PBEsol run on Cs2I6Te in Fm-3m, +2% uniaxial strain along [111], other dimensions held finished: energy relative to the unstrained cell = 1.044 meV/atom, uniaxial stress, positive in tension = 0.383 GPa
PBE run on ordered SnS0.5Se0.5 in Pmm2, +1.5% uniaxial strain along [001] finished: energy relative to the unstrained cell = 0.577 meV/atom, uniaxial stress, positive in tension = 0.451 GPa
LDA run on CaO4Zn3 in Amm2, +2% biaxial strain in the (010) plane, other dimensions held finished: energy relative to the unstrained cell = 10.21 meV/atom, mean in-plane stress, positive in tension = 6.072 GPa
PBE run on zinc-blende CdTe in F-43m, -1% biaxial strain in the (111) plane finished: energy relative to the unstrained cell = 1.762 meV/atom, mean in-plane stress, positive in tension = -0.673 GPa